crystal & symmetry & case & method & remark & result \\
\hline
Ni1 V2 & Fmmm & +1% isotropic strain within the (010) plane & PBEsol & - & softest optical mode frequency at q = 0 (negative if unstable) 142.8 cm^-1 \\
Cs1 Rb3 Se2 & P$\bar{4}$m2 & - & r2SCAN & - & softest optical mode frequency at q = 0 (negative if unstable) 44.30 cm^-1 \\
ZrPt2Se6 & P-3m1 & - & r2SCAN+D3(BJ) & - & softest optical mode frequency at q = 0 (negative if unstable) 24.70 cm^-1 \\
YPd2Al & P63/mmc & +3.38% shear strain between [11-20] and [1-100] & PBEsol & - & softest optical mode frequency at q = 0 (negative if unstable) 75.26 cm^-1 \\
PtSeTe & C2/m & +0.75% shear strain between [010] and [001] & r2SCAN+D3(BJ) & - & softest optical mode frequency at q = 0 (negative if unstable) 76.34 cm^-1 \\
Cl2 H1 La1 & P6$_{3}$/mmc & - & optB88-vdW & - & softest optical mode frequency at q = 0 (negative if unstable) 28.71 cm^-1 \\
Ag1 Br5 Li4 & R3m & - & PBEsol & - & softest optical mode frequency at q = 0 (negative if unstable) 17.02 cm^-1; ⟨ε$_{∞}$⟩ 3.150; zero-frequency electronic refractive index (directional average) 1.775; birefringence Δn (n$_{e}$ − n$_{o}$) -0.015 \\
Ag2 Li1 Pd1 Zr8 & I4/mmm & +1.5% shear, axes [100] and [001] & PET-OMat-S (machine-learned potential) & - & softest optical mode frequency at q = 0 (negative if unstable) 68.62 cm^-1 \\
Cd4 Se1 Te5 Zn2 & P3m1 & -3% isotropic strain within the (0001) plane & Stillinger-Weber (force field) & - & softest optical mode frequency at q = 0 (negative if unstable) 26.73 cm^-1 \\
Mg3 O4 V1 & P2/c & - & PBEsol & - & softest optical mode frequency at q = 0 (negative if unstable) 126.3 cm^-1 \\
Mg1 Se1 & P2$_{1}$/m & at 1.5 gigapascals & r2SCAN & - & softest optical mode frequency at q = 0 (negative if unstable) 50.91 cm^-1 \\
Cu1 Pt4 & I4/m & +0.8% isotropic strain within the (001) plane & HSE06 & - & softest optical mode frequency at q = 0 (negative if unstable) 105.4 cm^-1 \\
Rb1 S2 Y1 & P6$_{3}$/mmc & +2.25% (10$\bar{1}$0) biaxial strain, out-of-plane dimension fixed & PET-OMat-S (machine-learned potential) & - & softest optical mode frequency at q = 0 (negative if unstable) 37.50 cm^-1 \\
Re3 Ru5 & P$\bar{6}$m2 & - & PBEsol & - & softest optical mode frequency at q = 0 (negative if unstable) 62.92 cm^-1; phonon-limited in-plane resistivity ρ$_{ab}$ at room temperature 9.702 μΩ-cm; phonon-limited electrical resistivity ρ$_{c}$ at room temperature 13.32 μΩ-cm; electron-phonon coupling constant λ 0.490; electronic mean free path ℓ at room temperature 7.337 nm \\
Cr1 Fe3 Zr2 & R$\bar{3}$m & - & PET-OMat-S (machine-learned potential) & not the ground state & softest optical mode frequency at q = 0 (negative if unstable) 136.5 cm^-1 \\
Mo3 Ni1 Se8 & R$\bar{3}$ & - & PBEsol & - & softest optical mode frequency at q = 0 (negative if unstable) 74.08 cm^-1 \\
Br1 F3 Li2 Pd1 & Amm2 & - & PBEsol & - & softest optical mode frequency at q = 0 (negative if unstable) -50.46 cm^-1 \\
Mo2TiSi3 & Amm2 & -1.5% uniaxial strain along [010] & HSE06 & - & softest optical mode frequency at q = 0 (negative if unstable) 120.5 cm^-1 \\
Mg2HfTiO6 & R3 & +0.75% uniaxial strain along [0001] & PBEsol & - & softest optical mode frequency at q = 0 (negative if unstable) 185.9 cm^-1; ⟨ε$_{∞}$⟩ 4.728; zero-frequency electronic refractive index (directional average) 2.174; birefringence Δn (n$_{e}$ − n$_{o}$) -0.046 \\
Ga3PSb2 & P3m1 & +1.5% shear strain between [0001] and [11-20] & PBEsol & - & softest optical mode frequency at q = 0 (negative if unstable) 39.99 cm^-1 \\
Ag2 Se1 Si1 Te2 & Cmc2$_{1}$ & - & PBEsol & - & softest optical mode frequency at q = 0 (negative if unstable) 22.89 cm^-1; average lattice thermal conductivity at room temperature 0.660 W m-1 K-1; average lattice thermal conductivity of the isotopically pure crystal at room temperature 0.667 W m-1 K-1 \\
V2Os & P-3m1 & - & PET-OMat-S (machine-learned potential) & - & softest optical mode frequency at q = 0 (negative if unstable) 157.0 cm^-1 \\
CdBe7S5Se3 & P3m1 & +1.5% biaxial strain in the (0001) plane & PBEsol & - & softest optical mode frequency at q = 0 (negative if unstable) 38.34 cm^-1; ⟨ε$_{∞}$⟩ 5.810; zero-frequency electronic refractive index (directional average) 2.410; birefringence Δn (n$_{e}$ − n$_{o}$) 0.040 \\
Ca1 O1 Se1 Zn1 & P6$_{3}$mc & - & PBEsol & - & softest optical mode frequency at q = 0 (negative if unstable) 54.07 cm^-1; ⟨ε$_{∞}$⟩ 5.529; zero-frequency electronic refractive index (directional average) 2.351; birefringence Δn (n$_{e}$ − n$_{o}$) -0.237 \\
Ir1 K1 S2 & R3m & -1.5% strain applied along the [0001] axis & PBEsol & - & softest optical mode frequency at q = 0 (negative if unstable) 109.9 cm^-1 \\
I4 K1 Rb2 Tl1 & P2/m & - & HSE06 & - & softest optical mode frequency at q = 0 (negative if unstable) 24.28 cm^-1 \\
Br1 O1 Y1 & P4/nmm & in the unit cell of LaOBr & r2SCAN & - & softest optical mode frequency at q = 0 (negative if unstable) 27.55 cm^-1; ⟨ε$_{∞}$⟩ 3.976; zero-frequency electronic refractive index (directional average) 1.994; birefringence Δn (n$_{e}$ − n$_{o}$) -0.135 \\
Au3 Bi2 K1 Rb2 & R$\bar{3}$m & at 2 gigapascals & MACE-MPA-0 (machine-learned potential) & - & softest optical mode frequency at q = 0 (negative if unstable) 19.91 cm^-1 \\
Mo2 Te8 Ti1 W1 & Pmm2 & at 1.5 gigapascals & rVV10 & - & softest optical mode frequency at q = 0 (negative if unstable) 26.47 cm^-1 \\
Ag2 Ge1 S2 Te1 & Cmc2$_{1}$ & - & HISS & - & softest optical mode frequency at q = 0 (negative if unstable) 32.22 cm^-1 \\
LaIn2BiTe4 & P2/m & +1.2% biaxial strain in the (001) plane & PBEsol & - & softest optical mode frequency at q = 0 (negative if unstable) 22.02 cm^-1 \\
CaCuMnGe2 & I-4m2 & - & HSE06 & - & softest optical mode frequency at q = 0 (negative if unstable) 83.10 cm^-1 \\